DFT results

- CaAu2 (Imma), (101) top surface, current along [11-1], single crystal with fully diffuse surfaces: r2SCAN + a Boltzmann size-effect model (remark: not checked against measurements; its bulk resistivity comes from a calculation that missed its lab check) square-wire resistivity at 295 K and 5 nm linewidth 51.1 micro-ohm cm, square-wire resistivity at 295 K and 10 nm linewidth 32.0 micro-ohm cm, square-wire resistivity at 295 K and 20 nm linewidth 22.5 micro-ohm cm
- orthorhombic lutetium aluminum silicide (LuAlSi) (Cmcm), monocrystalline, zero surface specularity, mean over crystallographic orientations: RPBE + a Boltzmann size-effect model (remark: not checked against measurements; its bulk resistivity comes from a calculation that missed its lab check) square-wire resistivity at 295 K and 5 nm linewidth 62.9 micro-ohm cm, square-wire resistivity at 295 K and 10 nm linewidth 40.6 micro-ohm cm, square-wire resistivity at 295 K and 20 nm linewidth 29.2 micro-ohm cm, square-wire resistivity at 295 K and 50 nm linewidth 22.5 micro-ohm cm
- tetragonal W-Ni compound WNi₄ (I4/m), monocrystalline, zero surface specularity, mean over crystallographic orientations: r2SCAN + a Boltzmann size-effect model (remark: not checked against measurements; its bulk resistivity comes from a calculation that missed its lab check) square-wire resistivity at 295 K and 5 nm linewidth 54.5 micro-ohm cm, square-wire resistivity at 295 K and 10 nm linewidth 40.8 micro-ohm cm, square-wire resistivity at 295 K and 20 nm linewidth 34.0 micro-ohm cm, square-wire resistivity at 295 K and 50 nm linewidth 30.2 micro-ohm cm
- orthorhombic Li-Ir compound LiIr₃ (Imm2), monocrystalline with (010) top facet, current flow along [100], zero surface specularity: r2SCAN + a Boltzmann size-effect model (remark: not checked against measurements; its bulk resistivity comes from a calculation that missed its lab check) square-wire resistivity at 295 K and 5 nm linewidth 13.6 micro-ohm cm, square-wire resistivity at 295 K and 10 nm linewidth 11.4 micro-ohm cm, square-wire resistivity at 295 K and 20 nm linewidth 10.2 micro-ohm cm